First-principles data

Calculations on the (211) surface plane of Cu3Ni (Pm-3m, #221) (spin-unpolarized) with r2SCAN yield a surface energy of 2.02 J/m².
Calculations on InBeAsTe (P3m1, #156) with r²SCAN+rVV10 yield a computed least direct gap of 0.72 eV.
With r2SCAN, we obtain for VLi2HO2 (P-3m1, #164) a largest atomic moment of 1.40 μB, a magnetisation of 0.00 T and a lead of parallel spins over the best other order of -79 meV per magnetic atom.
With r2SCAN, we obtain for InLiS2 (Pna2_1, #33) a bulk modulus of 40 GPa.